Calculated properties

According to harmonic transition-state theory on rev-vdW-DF2, the reaction Ru(C6H6)(chd)* → Ru(cyclo[CCHCHCHCHCH])(chd)* + H* on Al-terminated RuAl(100) precovered with 1.9 CH3CH(CH2)CH3 per nm² (1.61 nm² cell, chd: 1,3-cyclohexadiene) (remark: this method missed its lab check on clean surfaces' barriers; the barrier may be too low, as DFT didn't follow the whole path; may be too fast, as any rise to the separated fragments isn't counted) has a log10 of the forward rate constant in s⁻¹ (200 °C) of 8.6, a log10 of the forward rate constant in s⁻¹ (300 °C) of 9.3 and a log10 of the forward rate constant in s⁻¹ (400 °C) of 9.9. At the harmonic transition-state theory on r2SCAN+rVV10//rev-vdW-DF2 level, the reaction Mo(N(CH3)2)4* → Mo(CH3NCH2)(N(CH3)2)3* + H* on Mo(321) precovered with 5.4 Al per nm² (1.67 nm² cell) (remark: the same calculation in rev-vdW-DF2 missed its lab check on clean surfaces' barriers; may be too fast, as any rise to the separated fragments isn't counted) shows a log10 of the forward rate constant in s⁻¹ (200 °C) of 11.9, a log10 of the forward rate constant in s⁻¹ (300 °C) of 12.1, a log10 of the forward rate constant in s⁻¹ (400 °C) of 12.2 and a log10 of the reaction probability per collision from the gas (300 °C) of 0.0. According to harmonic transition-state theory on optB88-vdW//rev-vdW-DF2, the Al(C2H5)Br* → AlBr* + C2H5* step on Al-terminated D0₂₃ ZrAl3(110) (remark: the same calculation in rev-vdW-DF2 missed its lab check on barriers) has a log10 of the forward rate constant in s⁻¹ (200 °C) of 7.8, a log10 of the forward rate constant in s⁻¹ (300 °C) of 8.6, a log10 of the forward rate constant in s⁻¹ (400 °C) of 9.1 and a log10 of the backward rate constant in s⁻¹ (300 °C, per site at unit coverages) of 11.8. According to harmonic transition-state theory on r2SCAN+rVV10//rev-vdW-DF2, the reaction Rh(EtCp)(cod)* + O* → Rh(EtCp)* + cyclo[CH(O)CH2CH2CHCHCH2CH2CH]* on Rh(111) precovered with 7.6 O per nm² (1.57 nm² cell, cod: 1,5-cyclooctadiene) (remark: the same calculation in rev-vdW-DF2 missed its lab check on clean surfaces' barriers; includes a transfer of charge that depends on the cell, and is probably overstated; the layer has a lower arrangement that the search missed; the barrier may be too high, as the path starts above the reactants' lowest state; the layer rearranges into a higher form than its reference, and a lower one may exist; the search may have missed a lower arrangement of the layer; only an estimate, as no saddle converged; the slab's lower magnetic state isn't used; may be too fast, as any rise to the separated fragments isn't counted) has a log10 of the forward rate constant in s⁻¹ (200 °C, per site at unit coverages) of -13.6, a log10 of the forward rate constant in s⁻¹ (300 °C, per site at unit coverages) of -9.0 and a log10 of the forward rate constant in s⁻¹ (400 °C, per site at unit coverages) of -5.7. At the harmonic transition-state theory on rev-vdW-DF2 level, the dissociation of adsorbed HCOOH into adsorbed COOH and H on F-precovered Ir(211) (12.8 F atoms per nm²) (lateral cell area: 1.09 nm²) (remark: this method missed its lab check on clean surfaces' barriers; the layer rearranges into a higher form than its reference, and a lower one may exist) shows a log10 of the forward rate constant in s⁻¹ (200 °C) of -0.6, a log10 of the forward rate constant in s⁻¹ (300 °C) of 1.7, a log10 of the forward rate constant in s⁻¹ (400 °C) of 3.3 and a log10 of the backward rate constant in s⁻¹ (300 °C, per site at unit coverages) of 1.1. At the harmonic transition-state theory on r2SCAN+rVV10//rev-vdW-DF2 level, the surface reaction CH3N(C)CH2CH(CH3)O_ads → CH3N(C)CH2C(CH3)O_ads + H_ads on single-crystal Ni(111) (remark: the same calculation in rev-vdW-DF2 missed its lab check on barriers) shows a log10 of the forward rate constant in s⁻¹ (200 °C) of 2.9, a log10 of the forward rate constant in s⁻¹ (300 °C) of 4.8, a log10 of the forward rate constant in s⁻¹ (400 °C) of 6.2 and a log10 of the backward rate constant in s⁻¹ (300 °C, per site at unit coverages) of 7.3. According to harmonic transition-state theory on r2SCAN+rVV10//rev-vdW-DF2, cyclo[CCCHCHCH]* → CCHCHCHC* on Pt(111) (remark: the same calculation in rev-vdW-DF2 missed its lab check on barriers) has a log10 of the forward rate constant in s⁻¹ (200 °C) of 8.9, a log10 of the forward rate constant in s⁻¹ (300 °C) of 9.7, a log10 of the forward rate constant in s⁻¹ (400 °C) of 10.3 and a log10 of the backward rate constant in s⁻¹ (300 °C) of -3.6. At the harmonic transition-state theory on optB88-vdW//rev-vdW-DF2 level, the reaction Rh(Cp)* → Rh(cyclo[CCHCHCHCH])* + H* on Al/Rh-terminated RhAl(110) precovered with 4.9 AlCl per nm² (lateral cell area: 1.01 nm²) (remark: the same calculation in rev-vdW-DF2 missed its lab check on clean surfaces' barriers; an adsorbed state may be short-lived) shows a log10 of the forward rate constant in s⁻¹ (200 °C) of -3.0, a log10 of the forward rate constant in s⁻¹ (300 °C) of -0.2, a log10 of the forward rate constant in s⁻¹ (400 °C) of 1.8 and a log10 of the backward rate constant in s⁻¹ (300 °C, per site at unit coverages) of 7.6. At the harmonic transition-state theory on rev-vdW-DF2 level, Al–F bond cleavage in Al(CH3CH(CH2)CH3)F* to give Al(CH3CH(CH2)CH3)* and F* on Al-terminated Ni2Al3(10-11) (remark: this method missed its lab check on barriers) shows a log10 of the forward rate constant in s⁻¹ (200 °C) of 9.4, a log10 of the forward rate constant in s⁻¹ (300 °C) of 10.1, a log10 of the forward rate constant in s⁻¹ (400 °C) of 10.5 and a log10 of the backward rate constant in s⁻¹ (300 °C, per site at unit coverages) of 7.5. At the harmonic transition-state theory on rev-vdW-DF2 level, the reaction Ti(N(CH3)2)3(Cp)* → Ti(N(CH3)2)2(Cp)* + N(CH3)2* on Si-terminated C54-TiSi2(111) precovered with 8.8 Cl per nm² (lateral cell area: 1.82 nm²) (remark: this method missed its lab check on clean surfaces' barriers; the surface itself rearranges; the layer rearranges into a lower form than its reference; an adsorbed state may be short-lived; counts from the reactant's rearranged layer; the top may be too high, as its layer is in a higher form than the reactant's; may include a further rebuilding of the surface; may be too fast, as any rise to the separated fragments isn't counted) shows a log10 of the forward rate constant in s⁻¹ (200 °C) of 0.0, a log10 of the forward rate constant in s⁻¹ (300 °C) of 1.8 and a log10 of the forward rate constant in s⁻¹ (400 °C) of 3.1. At the harmonic transition-state theory on r2SCAN+rVV10//rev-vdW-DF2 level, CH3OH(ads) → CH3(ads) + OH(ads) on Ru(10-15) at a 1,3-cyclohexadiene precoverage of 1.2 nm⁻² (1.69 nm² cell, chd: 1,3-cyclohexadiene) (remark: the same calculation in rev-vdW-DF2 missed its lab check on clean surfaces' barriers) shows a log10 of the forward rate constant in s⁻¹ (200 °C) of -1.9, a log10 of the forward rate constant in s⁻¹ (300 °C) of 0.8, a log10 of the forward rate constant in s⁻¹ (400 °C) of 2.8, a log10 of the backward rate constant in s⁻¹ (300 °C, per site at unit coverages) of -12.1 and a log10 of the reaction probability per collision from the gas (300 °C, if the layer doesn't block it) of -7.5. According to harmonic transition-state theory on r2SCAN+rVV10//rev-vdW-DF2, the surface reaction Mo(PF3)3(ads) → Mo(PF3)2(ads) + PF3(ads) on Mo/N-terminated β-Mo2N(001) (remark: the same calculation in rev-vdW-DF2 missed its lab check on barriers; an earlier saddle may be higher; further bonds break past the saddle) has a log10 of the forward rate constant in s⁻¹ (200 °C) of 9.2, a log10 of the forward rate constant in s⁻¹ (300 °C) of 9.7, a log10 of the forward rate constant in s⁻¹ (400 °C) of 10.1 and a log10 of the backward rate constant in s⁻¹ (300 °C, per site at unit coverages) of 8.4.